orthorhombic PbBi₂O₅ (Cmc2₁) | mBJ | electron band mass 0.72 m_e
hexagonal SrHOF (P6₃mc) | r2SCAN+D3(BJ) | electron band mass 0.51 m_e
cubic Ge₃Cl₈ (F4̄3c) | PBEsol+D3(BJ) | electron band mass 2.01 m_e
tetragonal Lu₂Sr₂O₅ (P4/mmm) | GGA-PBEsol | electron band mass 0.36 m_e
orthorhombic Cu₂KPSe₄ (I222) | HSE06 hybrid DFT | electron band mass 0.71 m_e
orthorhombic GaScYN₃ (Imm2), 7.5 GPa | LAK | electron band mass 0.40 m_e
SnZrGe2O8 (P-42m) | GGA-PBEsol | electron band mass 0.23 m_e
orthorhombic SnCa₂O₄ (Pbam), +3% (010) biaxial strain | r2SCAN meta-GGA | electron band mass 0.37 m_e
M'-TaLuO₄, -2% (100) biaxial strain | mBJ | electron band mass 2.55 m_e
NaLiZnO2 (P3m1), -2.4% uniaxial strain along [0001] | vdW-DF | electron band mass 0.28 m_e
rhombohedral ordered Ba₀.₅Sr₀.₅ZrO₃ (R3m) | r2SCAN meta-GGA (remark: doubtful: the result may have an error that comes from the set-up or the analysis) | electron band mass 0.52 m_e
orthorhombic ordered Sn₀.₇₅Ge₀.₂₅O₂ (Pmmm), -1% (010) biaxial strain | mBJ | electron band mass 0.27 m_e
cubic ZrTlAg₃S₄ (P4̄3m), -1% (001) biaxial strain | LAK | electron band mass 0.69 m_e
monoclinic Al₂Si₂O₇ (P2₁/m) | mBJ | electron band mass 0.48 m_e
tetragonal KLi₂ICl₂ (I4̄2m), keeping the Li₂TlICl₂ lattice | AM05 | electron band mass 0.41 m_e
monoclinic Ba₂SOCl₂ (C2) | rev-vdW-DF2 | electron band mass 1.03 m_e
monoclinic C₅H₁₀N₂Te₂ (C2/c) | rVV10 (remark: doubtful) | electron band mass 2.93 m_e
rhombohedral PbLa₂SrO₆ (R3̄), keeping the CaLa₂PbO₆ lattice | GGA-PBEsol | electron band mass 0.64 m_e
triclinic ordered CuAlSeTe₀.₅S₀.₅ (P1) | r2SCAN meta-GGA | electron band mass 0.21 m_e
tetragonal CSe₂ (P4₂/mnm), 3 GPa | HSE06+D3 | electron band mass 0.62 m_e
orthorhombic SnGa₂MgN₄ (Pmm2) | optB88-vdW | electron band mass 0.12 m_e
orthorhombic NiCuSbS₃ (P2₁2₁2₁), +0.5% (001) biaxial strain | r2SCAN meta-GGA | electron band mass 0.57 m_e
trigonal BiCs₃As₆Se₁₂ (P3̄) | GGA-PBEsol | electron band mass 0.30 m_e
triclinic C₁₄H₄S₁₂ (P1̄), -3% (001) biaxial strain | mTASK | electron band mass 2.45 m_e
monoclinic LiYBaTe₃ (P2₁/m) | DFT-LDA | electron band mass 0.40 m_e
triclinic C₁₀HgMn₂O₁₀ (P1̄), 1.5 GPa | r2SCAN+rVV10 | electron band mass 2.28 m_e
trigonal BeCaNH (P3m1) | PBEsol+D3(BJ) | electron band mass 0.51 m_e
cubic Al₂RuTi (F4̄3m), +0.75% (111) biaxial strain | vdW-DF-C09 | electron band mass 0.42 m_e
Na2TlNbO4 (I-42m) | HSE06 hybrid DFT | electron band mass 0.64 m_e
rhombohedral HfAl₂MnO₆ (R3) | HISS (remark: not the ground state) | electron band mass 0.60 m_e
rhombohedral NiTiLa₂O₆ (R3̄) | r2SCAN meta-GGA (remark: doubtful) | electron band mass 1.17 m_e
trigonal MnCaF₆ (P312) | OFR2 (remark: doubtful) | electron band mass 9.14 m_e